First-principles data

Formula, Space group, Case, Theory, Conduction band minimum below the vacuum level [eV]
matlockite PbFCl, P4/nmm, "(100) surface, 6.0 Å film", HSE06@PBE, 2.6